Calculated properties

crystal, space group, case, method, remark, result, measured
orthorhombic C5 Hf1 Nb2 Ta2, Imm2, "(010) surface plane, 4.5 Å thick film", PBEsol, -, WF 3.32 eV, -
orthorhombic ordered Ge₁.₅Si₁.₅N₄, Imm2, -, PBEsol, -, electron effective mass 0.37 m_e, -
cubic aluminum arsenide, -, "(110) surface plane, 14.1 Å thick film", PBE, -, electron affinity (EA) 4.37 eV, "AlAs (zincblende, F-43m): electron affinity 3.5 eV (298 K)"
monoclinic InGaO₃, -, "(100) surface plane, 12.7 Å thick film", LDA, -, electron affinity (EA) 5.28 eV, -
tetragonal In3 Sc1 Te4, I4̄2m, "(100) surface plane, 4.1 Å thick film", MACE-MPA-0 (machine-learned potential), -, surface formation energy 0.10 J/m², -
Cd3SeS2, Imm2, "Br substituting for S, 1 in 10", r2SCAN, -, a-axis length 4.261 angstrom; unit-cell edge length b 12.76 angstrom; unit-cell edge length c 6.018 angstrom; mean dopant-site bond length (CN = 4) 2.897 angstrom; relative variation of the volume per atom 2.935 %, -
α-tungsten disilicide, -, "(001) surface plane, 11.7 Å thick film", AM05, -, density of electronic states g(E) within roughly 0.2 eV on either side of the Fermi level 0.487 states/eV per atom, -
ZnS, I-4m2, "neutral Zn vacancy, under -1.2% of biaxial strain in the (001) plane, 32-atom cell", PBEsol+D3, "doubtful: the moment doesn't fit the electron count, so bands are partly filled on this k-mesh", cell spin magnetic moment 0.889 Bohr magnetons; maximum site-projected spin moment 0.145 Bohr magnetons, -